* Ba2AuAl3 (Fmmm): r2SCAN meta-GGA color coordinate L* 72, a* 12, CIELAB b* 9, CIELAB chroma C* 15
* Mg4Se3S (Pmn21, #31): GW (G₀W₀@r²SCAN) theoretical energy gap 4.85 eV
* MnGe2 (I4/mcm): r2SCAN meta-GGA (remark: With all its spins parallel, the crystal lies 18 meV per spin above this order in r2SCAN, which is far more than in the model. So its spins don't follow the model, and none of these values can be relied on) mean atomic spin moment of manganese including its induced spin density 2.36 μ_B
* Zn2PtMg (I4/mmm, #139): r2SCAN meta-GGA volume per atom 14.7 Å^3/atom
* SnZrS4 (Pmn21, #31): r²SCAN+rVV10 mean atoms-in-molecules (AIM) charge on Zr 2.22 e, mean atoms-in-molecules (AIM) charge on Sn 1.70 e, mean atoms-in-molecules (AIM) charge on S -0.98 e
* Ga2FeTi2 (I41/amd, #141): r2SCAN meta-GGA theoretical energy gap 0.00 eV
* Sc4GeSe3 (I4/mmm, #139): r2SCAN meta-GGA color coordinate L* 65, a* -1, CIELAB b* 0.00, CIELAB chroma C* 1
* AuPdRh2Ba6 (R3, #146): r2SCAN meta-GGA mean atoms-in-molecules (AIM) charge on Ba 1.05 e, mean atoms-in-molecules (AIM) charge on Rh -1.73 e, mean atoms-in-molecules (AIM) charge on Pd -1.48 e, mean atoms-in-molecules (AIM) charge on Au -1.33 e
* CH3N5OZn (Pbcm, #57): r²SCAN+rVV10 average QTAIM atomic volume of Zn 11.1 Å³, average QTAIM atomic volume of C 4.7 Å³, average QTAIM atomic volume of O 16.4 Å³, average QTAIM atomic volume of N 13.1 Å³, average QTAIM atomic volume of H 2.6 Å³
* Ag2SrGeTe4 (I222, #23): r²SCAN+rVV10 ratio of absorption cross-section to particle volume for a small sphere suspended in water at wavelengths of 400 to 700 nm 8.6 μm²/μm³, ratio of absorption cross-section to particle volume for a small sphere suspended in water at wavelengths of 700 to 1350 nm 1.4 μm²/μm³
* Be2Na2Si3O9 (Pnma, #62): r2SCAN meta-GGA C11 149 GPa, C12 39.2 GPa, C13 25.2 GPa, C22 183 GPa, C23 51.3 GPa, C33 120 GPa
* CuTi2B2 (Cmmm, #65): r2SCAN meta-GGA average QTAIM atomic volume of Ti 9.3 Å³, average QTAIM atomic volume of Cu 15.7 Å³, average QTAIM atomic volume of B 9.8 Å³
* CuCaP (I41md, #109): r2SCAN meta-GGA ΔEf -0.94 eV/atom
* Mn3HfB2 (P6/mmm, #191): r2SCAN meta-GGA average QTAIM atomic volume of Hf 13.6 Å³, average QTAIM atomic volume of Mn 11.1 Å³, average QTAIM atomic volume of B 10.1 Å³
* GdPuO4 (I41/amd): r²SCAN+U average QTAIM atomic volume of Gd 13.6 Å³, average QTAIM atomic volume of Pu 14.2 Å³, average QTAIM atomic volume of O 12.3 Å³
* Pd8Mg2Te (Immm, #71): r2SCAN meta-GGA reflectivity at 450 nm 52 %, reflectivity at 550 nm 56 %, reflectivity at 633 nm 58 %, reflectivity at 650 nm 59 %
* Rb2W2O3(O2)4·3H2O (P-1, #2): r²SCAN shifted to the HSE06 gap direct absorption onset at α = 1 μm⁻¹ 4.85 eV, theoretical onset–gap separation (E_onset − E_gap) 0.02 eV, direct absorption onset at α = 10 μm⁻¹ 5.03 eV, direct absorption coefficient at 589 nm 0.00 per μm, ideal solar conversion efficiency of a 0.5 micron thick PV cell without phonon-assisted absorption 0.0 %
* CuAcLaO4 (I4mm, #107): r²SCAN+U Cu–O nearest-neighbor distance 1.91 Å, La–O nearest-neighbor distance 2.36 Å, Ac–O nearest-neighbor distance 2.44 Å
* Zn2Pt2Zr (P21/m, #11): r2SCAN meta-GGA volume per atom 15.8 Å^3/atom
* NdFeSi2 (Cmcm): r2SCAN meta-GGA (remark: With all its spins parallel, the crystal lies 4.0 meV per spin above this order in r2SCAN, which is far less than in the model. So its spins don't follow the model, and none of these values can be relied on) mean atomic spin moment of iron including its induced spin density 2.05 μ_B
* BiPd4As3 (Imm2, #44): r2SCAN meta-GGA unscreened Drude plasma energy 3.88 eV, minimum principal-axis bare plasma energy ħω_p,min 3.17 eV, lowest plasmon energy 17.12 eV, plasmonic FOM (−Re ε/Im ε) at 633 nm 0.26, solar energy absorption of an opaque layer 35 %, T_vis of a 10 nm film 20 %
* Zn3Cr4Sc2C3 (C2/c, #15): r2SCAN meta-GGA resistivity × MFP, worst axis 101 ×10⁻¹⁶ Ω m²
* Mn4CsO8 (C2/m, #12): HSE06 hybrid DFT theoretical energy gap 1.76 eV
* CuLuSeS (P3m1, #156): r²SCAN+SOC split-off energy Δso 0.12 eV, spin splitting of the valence band 0.00 meV, k-linear spin-splitting coefficient of the valence band 0.09 eV Å, conduction-electron spin splitting 0.00 meV, coefficient α of the linear-in-k spin splitting in the conduction band 0.10 eV Å